Formula	Symmetry	Theory	Hull distance [meV atom⁻¹]	Cohesive energy of the solid [eV per atom]	Volumetric mass density [g/cm^3]	ΔH_f (incl. SOC) [eV per atom]
Ra2SrF6	Immm	r²SCAN	23	5.22	6.09	-4.103